First-principles data

compound	space group	case	functional	remark	result
clean Ru(0001) surface	-	tetrakis(dimethylamido)hafnium adsorbed on a full inhibitor layer of ethanethiol (bound by EtSH → C2H5S* + ½ H2; 6.3 per nm²), 1.57 nm² supercell	transition-state theory on optB88-vdW//r2SCAN+rVV10	not checked against measurements; with estimated vibrations	log10[k_des,mol (s⁻¹)] at 150 °C 11.1; log10[k_des,mol (s⁻¹)] at 250 °C 12.7
CH3CH2C_ad → CH3CHC_ad + H_ad on TiSi2(021) (C49 phase, Si termination, axes b > c > a)	-	-	rev-vdW-DF2	not checked against measurements	energy change of the surface reaction, each species adsorbed on its own 0.31 eV
t-Hf0.5Zr0.5O2:Dy (P42/nmc) with 12.5% Dy on the cation sublattice and 3.12% charge-compensating V_O on the O sublattice	-	zero pressure, one Hf14Zr14Dy4O62 SQS	DFT-PBEsol	the same calculation in r2SCAN+rVV10 missed its lab check; the tetragonal cell is distorted, and is tetragonal only on average; nearer to cubic than to tetragonal	mean static dielectric constant at fixed strain 31.8; minimum principal value of the static relative permittivity tensor at fixed strain 26.9; intermediate principal value of the clamped static dielectric tensor 33.2; maximum principal value of the clamped static dielectric tensor (constant strain) 35.4
bare W(110)	-	reaction HfCp(OMe)3 → Hf(C5H5)(OMe)2* + OMe* (HfCp(OMe)3 = (cyclopentadienyl)trimethoxohafnium) at a full inhibitor layer of acetic acid (bound by AcOH → C2H3O2* + ½ H2; 7.4 per nm²), 1.48 nm² cell, gas at 10 Pa	transition-state theory on r2SCAN+rVV10	not checked against measurements; from a constrained structure, not a true saddle; the final products' energy is unknown; with estimated vibrations	log10 of net reaction events per site per second at 150 °C, disregarding competing reactions -85.0; log10 of net reaction events per site per second at 250 °C, disregarding competing reactions -70.0; log10 of net reaction events per site per second at 350 °C, disregarding competing reactions -59.7
aqueous conversion of [MoO2F2(OH)]⁻ (distorted trigonal bipyramidal, singlet) to [MoO2F2(OH)(H2O)]⁻ (octahedral, singlet)	-	balanced with H2O(l)	LC-ωPBE-D3(BJ)/SMD//B3LYP-D4 with no outer waters	not checked against measurements	standard free energy change ΔG° at 25 °C 7.9 kJ/mol
Rh2YSi2	#139	-	hybrid DFT (HSE06)	not checked against measurements	Fermi surface area (both spin channels included) 18.6 Å⁻²; Fermi velocity averaged over the Fermi surface 7.29 ×10⁵ m/s; N(EF) 0.355 states/(eV atom)
gas-phase protolytic ligand exchange between TaF5 and CH3CH(CH3)OH forming Ta(CH3CH(CH3)O)F4 and HF	-	-	CCSD(T)//ωB97X-D3(BJ)	the same calculation in ωB97M-V missed its lab check on activation energies; the saddle lies below the separated products; its basis overbinds saddles with such heavy atoms, so the barrier is probably too low	enthalpy of activation at 298 K (singlet pathway, from separated reactants) -23.3 kJ/mol
aqueous cleavage of the Si-H bond of Si(OSiH3)3-H (a cluster model of silicon's native oxide) by water	-	+3 explicit H2O, pure H2O, associative	r2SCAN-D4/SMD//B3LYP-D4	this method missed its lab check	Gibbs free energy of association of the separated reactants into the reactant complex at 25 °C 24.5 kJ/mol; ΔG(separated reactants → TS1) for Si-O formation with 2 H transfers at 25 °C 74.1 kJ/mol; relative Gibbs energy of the intermediate adduct (25 °C, separated reactants taken as zero) 68.8 kJ/mol; free energy of the Si–H cleavage/H-transfer transition state TS2 at 25 °C relative to the reactants at infinite separation 87.3 kJ/mol; ΔG of the product complex vs. separated reactants (25 °C) -72.6 kJ/mol
CHC(O)CF2O* → CHC(CF2)O* + O* on Cu(111)	-	-	RPBE//rev-vdW-DF2	-	energy barrier for the surface reaction from the adsorbed initial state 1.49 eV
clean α-Al2O3(0001) slab	-	surface Al atom (bonded to 3 O, and to O of the adsorbate; 0.3 Å above the adsorbate-free surface's top heavy atom) beside intact adsorbed MeOH, adsorbed at an areal density of 0.73/nm²	r2SCAN on r2SCAN+rVV10 geometries	-	net Bader charge of the aluminum atom in the ground state 2.48 e; final-state partial charge on Al from Bader analysis, including the charge of the core hole 2.97 e
gaseous HfCl2(NH2)	-	name: amidodichlorohafnium	CCSD(T)//ωB97X-D3(BJ)	not checked against measurements	vertical ionization potential 7.29 eV; adiabatic ionization potential 7.12 eV; EA (vertical) 0.95 eV; adiabatic EA 1.09 eV; anion vertical electron detachment energy (VEDE) 1.29 eV
In(NMe2)3 adsorbed on hydroxylated wurtzite ZnO(0001), with 5.6 bridging OH per nm²	-	coverage 0.92 per nm², intact	r2SCAN+rVV10	the slab has an unscreened polarization field; a bond of the surface opens	net Bader charge of the adsorbate 0.04 e; adsorption-induced vacuum level shift 0.63 eV
ligand loss from Al(N(CH3)2)2Br* to give Al(N(CH3)2)Br* and N(CH3)2* on aluminum-terminated γ-TiAl(110)	-	-	harmonic transition-state theory on optB88-vdW//rev-vdW-DF2	the same calculation in rev-vdW-DF2 missed its lab check on barriers	log10 k_fwd (s⁻¹) at 200 °C 4.9; log10 k_fwd (s⁻¹) at 300 °C 6.4; log10 k_fwd (s⁻¹) at 400 °C 7.4; log10 of the backward rate constant in site⁻¹ s⁻¹ at 300 °C and unit coverages 6.6; common logarithm of the reaction probability per molecule striking the surface from the gas at 300 °C 0.0
Al(N(CH3)2)2(Me-amd)/CoAl(110) (Al/Co-terminated)	-	Me-amd: N,N'-dimethylacetamidinate	r2SCAN+rVV10//rev-vdW-DF2	the same calculation in rev-vdW-DF2 missed its lab check; the slab's lower magnetic state isn't used	adsorption energy (negative values indicate binding) -2.47 eV; formation energy referenced to solid Al and gas-phase CH4, NH3 and H2 5.30 eV
hydrogenated amorphous silicon carbide (SiC:H) with 42% H (modelled as Si40C44H60)	-	reaction Si-H + H2O → Si-OH + H2 of one molecule with one Si-H bond, at one 1.49 Å bond picked for a low product, with the attacked Si bonded to 1 H and 3 C, and the leaving H to 1 Si, with the molecule beside it, before it reacts	r2SCAN+rVV10	the glass is a bond-switching model	Bader charge on the attacked Si atom 2.74 e; AIM charge on the departing hydrogen atom -0.67 e; Bader charge of the oxygen from the molecule -1.25 e; atoms-in-molecules (AIM) net charge of the transferred hydrogen 0.60 e
low quartz (silicon(IV) oxide)	-	nitrogen replacing oxygen (N(O)), charge 0, spin 1/2, about C1 symmetry, nucleus: O with 2 Si at 1.61 to 1.62 Å, 2.67 Å from the atom with the most spin	r2SCAN on HSE06 geometries	in a test radical the isotropic part was over 25% off the all-electron value	isotropic part of the ¹⁷O hyperfine tensor -2.83 MHz; ¹⁷O axial hyperfine parameter b with A∥ = a + 2b -4.53 MHz
dihafnium silicide (Hf2Si)	#140	interstitial hafnium (Hf(i)), lowest-energy non-dumbbell interstitial found, in an open site	r2SCAN + dilute-defect thermodynamics	not checked against measurements	effective formation energy at 300 °C in the stoichiometric crystal 7.60 eV; apparent defect formation energy at 300 °C, 0.2 at.% excess Hf 6.29 eV; apparent defect formation energy at 300 °C, 0.2 at.% excess Si 8.50 eV
removal of one neutral chlorine atom from InClBr2⁺ in vacuum to leave InBr2⁺	-	-	ωB97M-V//ωB97X-D3(BJ)	not checked against measurements	dissociation energy (T = 0 K) 1.14 eV
bare TiN(100)	-	surface Ti atom (bonded to 5 N, and to O of the adsorbate; 0.5 Å above the adsorbate-free surface's top heavy atom) beside reacted N2O (split into N2 (on Ti) and O (on Ti)), coverage 0.86 per nm²	r2SCAN ΔSCF on r2SCAN+rVV10 geometries	its lab check passed, but had no case like this; other products may be lower	ΔBE(Ti 2p3/2) vs. the substrate peak 0.37 eV; initial-state contribution to the Ti 2p3/2 core-level shift relative to the substrate peak -0.53 eV; final-state contribution to the Ti 2p3/2 core-level shift relative to the substrate peak 0.90 eV
a-In-Ga-O (cation ratio In:Ga = 1:5)	-	Ga atom (neighbours O at 1.90, 1.92, 1.97 and 2.01 Å; nearest metal Ga at 2.90 Å; 1.92 Å from the defect) with the most spin in its sphere at an O vacancy (charge +1; the missing O was bonded to 3 Ga; nearest metals Ga at 1.7 Å, Ga at 1.9 Å, Ga at 2.2 Å, Ga at 3.4 Å and Ga at 3.5 Å)	LAK on r2SCAN geometries	a learned potential made the glass; this form is never the stable one in HSE06	s-orbital spin population in the atom's PAW sphere 0.065 electrons; p-electron spin moment of the atom within its PAW sphere 0.076 electrons; d contribution to the atomic spin moment inside the PAW sphere 0.012 electrons
the gas-phase reaction In(vinyl)Cl2 → InHCl2 + C2H2	-	-	PBE0-D3(BJ)	not checked against measurements	reaction enthalpy at 298 K 181.7 kJ/mol; reaction entropy ΔSr (298 K, 1 bar) 137 J/(mol K)
unimolecular decomposition of CHClBr(g) to CClBr(g) and H(g)	-	-	B2GP-PLYP-D3(BJ)//ωB97X-D3(BJ)	not checked against measurements	BDE(0 K) 3.72 eV
zinc-blende indium monophosphide	-	silicon replacing phosphorus (Si(P)), 1×10²⁰ cm⁻³ of defects in the -1 charge state, neglecting phonon-carrier scattering	r2SCAN + T-matrix and Boltzmann transport	this method missed its lab check on dopants that give free carriers; the defect's scattering is probably a little low; the change in the bonds probably reaches beyond the atoms calculated	average phonon-defect scattering rate at 0.5 THz 0.0043 ns⁻¹; average phonon-defect scattering rate at 1 THz 0.11 ns⁻¹; average phonon-defect scattering rate at 1.5 THz 2.5 ns⁻¹; average phonon-defect scattering rate at 2 THz 21 ns⁻¹; average phonon-defect scattering rate at 3 THz 18 ns⁻¹
F loss from MoF6* to form MoF5* and F* on the Si-terminated (112) facet of tetragonal-phase MoSi2 already carrying 16.9 Si adatoms per nm²	-	surface cell area 1.24 nm²	rev-vdW-DF2	this method missed its lab check on clean surfaces' barriers; the layer has a lower arrangement that the search missed; the surface itself rearranges; counts from the reactant's rearranged layer; only an estimate, as no saddle converged; further bonds break past the saddle	transition-state energy referenced to the vapor-phase reactant -2.19 eV